DFT results

harmonic transition-state theory on rev-vdW-DF2 predicts that the dissociation step *Ir(CH₂CHCH₂)(CO) → *Ir(CH₂CHCH₂) + *CO on the (111) facet of Ir (remark: this method missed its lab check on barriers) has a decadic logarithm of the forward rate coefficient in s⁻¹ at 200 °C of 10.5, a decadic logarithm of the forward rate coefficient in s⁻¹ at 300 °C of 10.9, a decadic logarithm of the forward rate coefficient in s⁻¹ at 400 °C of 11.2 and a lg(k_rev/s⁻¹) at 300 °C, site-normalised, unit coverages of 8.8.
harmonic transition-state theory on optB88-vdW//rev-vdW-DF2 gives the surface reaction CCCCHO_ads → CCCCO_ads + H_ads on single-crystal Mo(110) (remark: the same calculation in rev-vdW-DF2 missed its lab check on barriers) a decadic logarithm of the forward rate coefficient in s⁻¹ at 200 °C of 1.2, a decadic logarithm of the forward rate coefficient in s⁻¹ at 300 °C of 3.4, a decadic logarithm of the forward rate coefficient in s⁻¹ at 400 °C of 4.9 and a lg(k_rev/s⁻¹) at 300 °C, site-normalised, unit coverages of 5.1.
harmonic transition-state theory on optB88-vdW//rev-vdW-DF2 gives the reaction C2H2* → 2 CH* on Ru(10-11) (remark: the same calculation in rev-vdW-DF2 missed its lab check on barriers) a decadic logarithm of the forward rate coefficient in s⁻¹ at 200 °C of 8.9, a decadic logarithm of the forward rate coefficient in s⁻¹ at 300 °C of 9.6, a decadic logarithm of the forward rate coefficient in s⁻¹ at 400 °C of 10.1, a lg(k_rev/s⁻¹) at 300 °C, site-normalised, unit coverages of -0.9 and a log10 of the reactive sticking coefficient at 300 °C of 0.0.
harmonic transition-state theory on optB88-vdW//rev-vdW-DF2 gives *CH₃CH₂CH₃ → *CH₃CH₂CH₂ + *H on the Co/Si-terminated CoSi(100) facet (remark: the same calculation in rev-vdW-DF2 missed its lab check on barriers) a decadic logarithm of the forward rate coefficient in s⁻¹ at 200 °C of 4.2, a decadic logarithm of the forward rate coefficient in s⁻¹ at 300 °C of 5.5, a decadic logarithm of the forward rate coefficient in s⁻¹ at 400 °C of 6.4, a lg(k_rev/s⁻¹) at 300 °C, site-normalised, unit coverages of 8.0 and a log10 of the reactive sticking coefficient at 300 °C of -5.1.
harmonic transition-state theory on rev-vdW-DF2 gives the surface reaction CH₃NCH_ads → CH₃N_ads + CH_ads on Mo₃Si(110), Si termination (remark: this method missed its lab check on barriers) a decadic logarithm of the forward rate coefficient in s⁻¹ at 200 °C of 4.1, a decadic logarithm of the forward rate coefficient in s⁻¹ at 300 °C of 5.8, a decadic logarithm of the forward rate coefficient in s⁻¹ at 400 °C of 6.9 and a lg(k_rev/s⁻¹) at 300 °C, site-normalised, unit coverages of 3.0.
harmonic transition-state theory on RPBE//rev-vdW-DF2 predicts that the reaction CH3CH2CH* → CH3CH2C* + H* on Rh(111) has a decadic logarithm of the forward rate coefficient in s⁻¹ at 200 °C of 13.0, a decadic logarithm of the forward rate coefficient in s⁻¹ at 300 °C of 13.0, a decadic logarithm of the forward rate coefficient in s⁻¹ at 400 °C of 13.0 and a lg(k_rev/s⁻¹) at 300 °C, site-normalised, unit coverages of 6.5.
harmonic transition-state theory on rev-vdW-DF2 gives the reaction iPr-amd* + O* → CH3CH(CH3)NC(CH3)NC(CH3)CH3* + OH* on Cu(111) (iPr-amd: N,N'-diisopropylacetamidinate) (remark: this method missed its lab check on barriers) a log10 k_fwd (s⁻¹ per site, unit coverages) at 200 °C of 4.9, a log10 k_fwd (s⁻¹ per site, unit coverages) at 300 °C of 6.3, a log10 k_fwd (s⁻¹ per site, unit coverages) at 400 °C of 7.3 and a lg(k_rev/s⁻¹) at 300 °C, site-normalised, unit coverages of 6.6.
harmonic transition-state theory on r2SCAN+rVV10//rev-vdW-DF2 gives the surface reaction SiClN(CH₃)₂_ads → N(CH₃)₂_ads + SiCl_ads on C54 TiSi₂(111), Si termination (remark: the same calculation in rev-vdW-DF2 missed its lab check on barriers) a decadic logarithm of the forward rate coefficient in s⁻¹ at 200 °C of 6.1, a decadic logarithm of the forward rate coefficient in s⁻¹ at 300 °C of 7.2 and a decadic logarithm of the forward rate coefficient in s⁻¹ at 400 °C of 8.0.